Calculated properties

Calculations on a Nb atom (bonded to 5 Cl, and to O of the surface) of intact adsorbed NbCl5 on amorphous Al2O3 surface with OH at an areal density of 7.2 nm⁻² (areal coverage of 0.90 per square nanometer) with r2SCAN on r2SCAN+rVV10 geometries (remark: one small patch, and a learned potential made the glass; the surface is metastable, as it has a lower form) yield a ground-state Bader charge of Nb of 2.47 e.
With r²SCAN, we obtain for Nb substituting for Rh at the unstable stacking fault for 1/6[11-2] slip on (111) in Rh in #225 a Q_Bader(Nb), site nearest the fault plane of 1.50 e, a shortest interatomic distance from Nb at the site adjacent to the fault plane (closest site) of 2.63 Å, a net atomic charge of Nb from Bader analysis, far from the fault of 1.51 e, a shortest bond length of Nb in the bulk-like region away from the fault of 2.682 Å and a relaxation volume far from the fault of 3.4 Å^3.
Calculations on one Nb atom on freestanding single-layer h-BN with an isolated B monovacancy (at its adsorption site) with r2SCAN+rVV10 yield a Bader partial charge of niobium of 1.57 e, a Hirshfeld-partitioned spin magnetization on Nb of 1.75 Bohr magnetons, a total magnetic moment of 2 Bohr magnetons and a shortest Nb–N interatomic distance of 1.96 Å.
With r²SCAN, we obtain for Nb substituting for Ta in amorphous Ta4N5 (mean across local environments, one per site) (remark: a learned potential made the glass) a Bader partial charge of niobium of 1.75 e, a volume of the Bader basin of Nb of 12.4 Å^3, a Nb magnetic moment of 0.0 Bohr magnetons and a nearest-neighbour distance from Nb of 2.08 Å.